Calculated properties

Compound & Space group & Theory & Compression modulus [GPa] \\
\hline
CsAsCl$_{6}$ & F$\bar{4}$3m, No. 216 & DFT-PBEsol & 5 \\